Computed values

Formula  System  Method  Mean Hf–O anchoring bond length, pre-kick [Å]  Hf-Cl bond distance internal to the group, pre-kick [Å]  net Bader (AIM) charge on the group in the pre-recoil state [e]  QTAIM charge of the kicked Hf atom prior to the kick [e]  Mean Bader charge on the bonded O neighbors before the kick [e]
aminated monoclinic HfO2(001), with 3.8 bridging NH2 and 3.8 bridging OH per nm², then modified (NH2 replaced by Cl: 0.9 per nm²)  recoil ejection of HfCl from the surface, outward momentum normal to the surface imparted to the entire HfCl moiety, attached via 5 Hf–O bonds with its Hf lying 2.54 Å beneath the topmost atom, 1.06 nm² simulation cell, 0 K  r²SCAN  2.10  2.47  1.86  2.56  -1.30